Simulation summary

rhombohedral RbTmO2(0001) covered by hexagonal RhTe(10-11) by r2SCAN+rVV10 => minimum interfacial distance 3.64 Å
monoclinic Ba2ZnO3(001) covered by hexagonal Pr(0001) by r2SCAN+rVV10 => minimum interfacial distance 2.38 Å, interface dipole Δ 2.38 eV